- Li2CuBN2 (space group P4_2/mnm, no. 136): r²SCAN+rVV10 formation energy -0.67 eV/atom
- GaAl2C (space group P6_3/mmc, no. 194): r²SCAN formation energy -0.05 eV/atom